First-principles data

At the r²SCAN+DMFT at 600 K with a fixed double counting level, Mn3Ru (P4/mmm) shows a change in resistivity ρ on lowering the assumed scattering rate from Γ to Γ/10 of 4 %, a paramagnetic PF (DMFT, 600 K) of 0.0 μW/(cm K²) and a paramagnetic DMFT electronic thermal conductivity at 600 K of 14.4 W m⁻¹ K⁻¹.

At the r²SCAN+DMFT at 600 K with a fixed double counting level, CaCoN (P4<sub>2</sub>/mmc, tetragonal) shows a change in resistivity ρ on lowering the assumed scattering rate from Γ to Γ/10 of 30 %, a paramagnetic PF (DMFT, 600 K) of 0.2 μW/(cm K²) and a paramagnetic DMFT electronic thermal conductivity at 600 K of 12.6 W m⁻¹ K⁻¹.

According to r²SCAN+DMFT at 600 K with a fixed double counting, Fe<sub>5</sub>B<sub>2</sub> (C2/c, monoclinic) (double counting: fixed, bands: r2scan, kelvin: 600) has a change in resistivity ρ on lowering the assumed scattering rate from Γ to Γ/10 of 9 % and a paramagnetic DMFT electronic thermal conductivity at 600 K of 14.4 W m⁻¹ K⁻¹.

According to r²SCAN+DMFT at 600 K with a fixed double counting, Hf<sub>2</sub>TaMn<sub>3</sub> (P6<sub>3</sub>/mmc, hexagonal) (double counting: fixed, bands: r2scan, kelvin: 600) has a change in resistivity ρ on lowering the assumed scattering rate from Γ to Γ/10 of 60 %.

According to r²SCAN+DMFT at 600 K with a fixed double counting, Zr<sub>6</sub>FeGa<sub>2</sub> (P-62m, hexagonal) has a change in resistivity ρ on lowering the assumed scattering rate from Γ to Γ/10 of 88 %.

At the r²SCAN+DMFT at 600 K with J = 0.6 eV and a fixed double counting level, dimanganese arsenide (P4/nmm, tetragonal) (j: 0.6, double counting: fixed, bands: r2scan, kelvin: 600) shows a change in resistivity ρ on lowering the assumed scattering rate from Γ to Γ/10 of 1 %, a paramagnetic PF (DMFT, 600 K) of 0.1 μW/(cm K²) and a paramagnetic DMFT electronic thermal conductivity at 600 K of 6.6 W m⁻¹ K⁻¹.

At the r²SCAN+DMFT at 600 K with no U on the anions and a fixed double counting level, antiperovskite manganese copper nitride (Pm-3m, cubic) (double counting: fixed, bands: r2scan, kelvin: 600) shows a change in resistivity ρ on lowering the assumed scattering rate from Γ to Γ/10 of 1 %, a paramagnetic PF (DMFT, 600 K) of 0.0 μW/(cm K²) and a paramagnetic DMFT electronic thermal conductivity at 600 K of 6.73 W m⁻¹ K⁻¹.

At the r²SCAN+DMFT at 600 K with a fixed double counting level, NaFe<sub>4</sub>As<sub>2</sub> (R-3m, rhombohedral) shows a change in resistivity ρ on lowering the assumed scattering rate from Γ to Γ/10 of 3 %, a paramagnetic PF (DMFT, 600 K) of 0.2 μW/(cm K²) and an electronic thermal conductivity at 600 K from DMFT of 6.38 W m⁻¹ K⁻¹.